We ran r²SCAN on a free-standing 1.27 nm diameter [110] nanowire of TaC (Fm-3m) (36 atoms per repeat, as Ta18C18, 300 K, current along the wire, by projection on atomic spheres) (remark: magnetic here, unlike the bulk, perhaps spuriously; functionals differ widely on its moments; its moments gain little, and may vanish with more k-points) and found that its share of the ballistic conductance (on the undercoordinated atoms) is 60.0 %.